Computed values

Y₄BSe₃ (R-3m) was studied in r2SCAN meta-GGA, where its mean atomic volume equals 23 Å³ per atom.

Within PBEsol+DMFT at 600 K, Sr₂FeAlPO₃ (P4/nmm) (double counting: following, kelvin: 600) is found to have a magnetic-ion share of the DMFT DOS at the gap edge where that share is smaller (0 if gapless or if a wide band sets the gap) of 0.00 %.

AgCuHgGeTe4 (I-4) (temperature: 300) was studied in HSE06 hybrid DFT, where its lattice thermal conductivity (LTC) along the highest-LTC direction, HSE06-BTE, 300 K equals 1.39 W/m-K, its mean lattice contribution to the thermal conductivity at room temperature with all elements monoisotopic (Boltzmann equation, HSE06) equals 1.38 W/m-K, its four-phonon scattering rate normalized to the total rate for heat-carrying phonons at room temperature (BTE at the HSE06 level) equals 20.9 %, its MFP below which phonons contribute 50% of κ_lat at room temperature (HSE06, BTE) equals 121.4 nm, its a-axis lattice thermal conductivity at room temperature (BTE, HSE06) equals 1.36 W/m-K and its BTE-calculated LTC along the b axis at room temperature using HSE06 equals 1.36 W/m-K.

Within HSE06+D3, La3Sc5O12 (Ia-3d) is found to have a mean atomic volume of 14 Å³ per atom.

melilite-type strontium zinc silicate was studied in HSE06 hybrid DFT, where its calculated E_g^dir equals 6.23 eV.

The (1 0 0) face of ordered Mg₀.₅Cd₀.₅Se (I-42d) was studied in r2SCAN meta-GGA, where its surface energy σ equals 0.6 J/m^2.

In₂TeS₂ (I4₁md) was studied in strained cells' levels (r2SCAN, without spin-orbit coupling), where its valence-band deformation potential equals 0.6 eV.

La₃NiGa₁₀ (Pmmm) was studied in r2SCAN+rVV10, where its mean atomic volume equals 20 Å³ per atom.